Computed values

orthorhombic LiGeSbTe3 (Imm2, No. 44), (103)-oriented surface by DFT (r2SCAN) => E_surf 0.17 J m⁻²
rhombohedral Cs2RbAg3P2 (R-3m, No. 166), (0001)-oriented surface by r²SCAN+rVV10 => E_surf 0.29 J m⁻²
Ta2AlC MAX phase (P63/mmc, No. 194), (0001)-oriented surface by DFT (r2SCAN) => E_surf 2.56 J m⁻²
monoclinic Ta2NiAs (P21/m, No. 11), (100)-oriented surface, nonmagnetic calculation by DFT (r2SCAN) => E_surf 1.87 J m⁻²
orthorhombic SrPd4As2 (Cmmm, No. 65), (010)-oriented surface by DFT (r2SCAN) => E_surf 0.74 J m⁻²
HoScOs (P-62m), (21-30) surface by DFT (r2SCAN) => E_surf 1.37 J m⁻²
rhombohedral Al4B6O15 (R3, No. 146), (4-3-11)-oriented surface by r²SCAN+rVV10 => E_surf 1.47 J m⁻²
orthorhombic tin monoxide (Pca21, No. 29), (010)-oriented surface by r²SCAN+rVV10 => E_surf 0.20 J m⁻²
wurtzite-derived beryllium silicon nitride, (320)-oriented surface by DFT (r2SCAN) (remark: may be polar) => E_surf 2.80 J m⁻²
tetragonal MnFe2Co4Ge (I4/mmm, No. 139), (114)-oriented surface by DFT (r2SCAN) => E_surf 2.38 J m⁻²
Ti5Nb3 (P4/mmm), (110) surface by DFT (r2SCAN) => E_surf 2.03 J m⁻²
BaBiO3 (Pm-3m), (221) surface by DFT (r2SCAN) (remark: perhaps lowered by a distortion) => E_surf 0.61 J m⁻²
cubic V6GeSi (Pm-3, No. 200), (221)-oriented surface by DFT (r2SCAN) => E_surf 2.48 J m⁻²
Y5AuTe4 (I4/m), (110) surface by r²SCAN+rVV10 => E_surf 0.75 J m⁻²
monoclinic BiSb3Se6 (P21/m, No. 11), (10-2)-oriented surface by r²SCAN+rVV10 => E_surf 0.25 J m⁻²
rhombohedral CaGe3Se4 (R3m, No. 160), (10-11)-oriented surface by DFT (r2SCAN) (remark: may be polar) => E_surf 0.32 J m⁻²